First-principles data

| Compound | Symmetry | Functional | Remark | Formation enthalpy [eV per atom] |
|---|---|---|---|---|
| Au$_2$CdGeSe$_2$Te$_2$ | Fmm2, #42 | r2SCAN+rVV10 | doubtful: it includes the strain energy of another functional's geometry | -0.14 |
| Ag$_2$S$_2$SiTe$_2$Zn | Fmm2, #42 | MACE-MPA-0 (machine-learned potential) | - | -0.29 |
| CdSiCl6 | R-3 | PET-MAD-S 1.6+D3(BJ) (machine-learned potential) | - | -1.23 |
| ReV | Pm$\bar{3}$m, #221 | mBEEF | - | -0.44 |
| GeTi3C3Sn | Amm2 | GGA-PBEsol | - | 0.29 |
| LuPd | Cmcm, #63 | r²SCAN | - | -0.96 |
| N$_2$TaY | P6$_3$/mmc, #194 | optB88-vdW | - | -1.77 |
| AsIPb$_2$ | R$\bar{3}$m, #166 | r²SCAN | - | -0.46 |